formula & symmetry & case & theory & remark & isotropic component of the ¹⁷⁷Hf hyperfine tensor [MHz] & ¹⁷⁷Hf anisotropic hyperfine parameter b (A∥ = a + 2b) [MHz] \\
\hline
baddeleyite-type HfO$_{2}$ & - & La–Si complex ($\mathrm{La_{Hf}}$–$\mathrm{Si_{Hf}}$), charge 0, spin 1/2, about C1 symmetry, nucleus: Hf with 7 O at 2.01 to 2.27 Å, 2.14 Å from the atom with the most spin & HSE06 hybrid DFT & a lower, rearranged state exists; the isotropic part lacks core polarization & -20.6 & 0.80 \\
ordered Hf$_{0.5}$Zr$_{0.5}$O$_{2}$ & Pc, no. 7 & Si–W complex ($\mathrm{Si_{Hf}}$–$\mathrm{W_{Hf}}$), polar orthorhombic phase, Hf and Zr in alternate (001) planes, charge -1, spin 3/2, about C1 symmetry, nucleus: Hf with 7 O at 2.04 to 2.31 Å, 3.44 Å from the atom with the most spin & PBEsol on HSE06 geometries & hardly checked against measurements for such a metal; the isotropic part lacks core polarization & 6.29 & 0.21 \\